Computed values

DFT-PBEsol gives 1T-NiTe2 in P-3m1 a ρ of 7.97 g cm⁻³ and a total DOS at the Fermi energy of 0.54 per eV per atom. Experimentally, it has a density of 7.74 g/cm³ (CdI2 type, X-ray density, X-ray powder diffraction).
r²SCAN+rVV10 predicts that tetragonal Br4 In1 Li1 in I4̄ has a ρ of 3.92 g cm⁻³, an E_hull (compound itself excluded from the hull) of 45 meV per atom and an atomization energy per atom of 2.90 eV/atom.
DFT-r2SCAN predicts that orthorhombic Ba1 Li1 Sn3 in Cmcm has a ρ of 5.72 g cm⁻³, an E_hull (compound itself excluded from the hull) of 40 meV per atom, an atomization energy per atom of 3.19 eV/atom and a total DOS at the Fermi energy of 0.28 per eV per atom.
DFT-r2SCAN predicts that beta-Ni3Sb in Fm-3m has a ρ of 9.81 g cm⁻³, an E_hull (compound itself excluded from the hull) of 68 meV per atom, an atomization energy per atom of 4.19 eV/atom and a total DOS at the Fermi energy of 0.61 per eV per atom.
r²SCAN+rVV10 predicts that tetragonal Ba1 F1 Sb1 Zn1 in P4/nmm has a ρ of 6.02 g cm⁻³, an E_hull (compound itself excluded from the hull) of -27 meV per atom, an atomization energy per atom of 3.93 eV/atom and a total DOS at the Fermi energy of 0.07 per eV per atom.
DFT-r2SCAN predicts that NASICON-type Na₄Zr₂Si₃O₁₂ has a ρ of 3.39 g cm⁻³, an E_hull (compound itself excluded from the hull) of 2 meV per atom and an atomization energy per atom of 6.02 eV/atom.
DFT-r2SCAN predicts that hexagonal lanthanum fluoride selenide in P6₃/mmc has a ρ of 6.18 g cm⁻³, an E_hull (compound itself excluded from the hull) of -19 meV per atom and an atomization energy per atom of 5.79 eV/atom.
r²SCAN+rVV10 predicts that orthorhombic As1 Ga3 Sb2 in Cmc2₁ has a ρ of 5.55 g cm⁻³, an E_hull (compound itself excluded from the hull) of 23 meV per atom and an atomization energy per atom of 3.22 eV/atom.
r²SCAN+rVV10 gives Pt3SbTe2 in P-3m1 a ρ of 11.76 g cm⁻³, an E_hull (compound itself excluded from the hull) of 53 meV per atom, an atomization energy per atom of 4.70 eV/atom and a total DOS at the Fermi energy of 0.46 per eV per atom.
DFT-PBEsol gives tetragonal Ba1 Hg2 Pb2 in I4/mmm a ρ of 10.33 g cm⁻³ and a total DOS at the Fermi energy of 0.35 per eV per atom.
DFT-r2SCAN gives tetragonal Br2 Cl4 Cs2 Na1 Pb1 in I4/mmm a ρ of 3.94 g cm⁻³, an E_hull (compound itself excluded from the hull) of 50 meV per atom, an atomization energy per atom of 3.00 eV/atom and a total DOS at the Fermi energy of 0.50 per eV per atom.
DFT-PBE gives cubic K1 Pt2 in Fd3̄m a ρ of 11.89 g cm⁻³, an E_hull (compound itself excluded from the hull) of -186 meV per atom, an atomization energy per atom of 4.17 eV/atom and a total DOS at the Fermi energy of 0.41 per eV per atom.
r²SCAN+rVV10 gives monoclinic K1 La3 N2 O2 in Cm a ρ of 5.81 g cm⁻³ and an atomization energy per atom of 5.86 eV/atom.
r²SCAN+rVV10 gives monoclinic Au1 Te2 Tl1 in C2/m a ρ of 8.53 g cm⁻³, an E_hull (compound itself excluded from the hull) of 50 meV per atom, an atomization energy per atom of 2.92 eV/atom and a total DOS at the Fermi energy of 0.25 per eV per atom.
r²SCAN+rVV10 gives cubic Hg1 Te3 Y4 in Pm3̄m a ρ of 6.79 g cm⁻³, an E_hull (compound itself excluded from the hull) of 33 meV per atom, an atomization energy per atom of 4.52 eV/atom and a total DOS at the Fermi energy of 0.53 per eV per atom.
DFT-r2SCAN predicts that orthorhombic Al1 Er2 Si2 in Immm has a ρ of 7.06 g cm⁻³, an E_hull (compound itself excluded from the hull) of -6 meV per atom and a total DOS at the Fermi energy of 0.43 per eV per atom.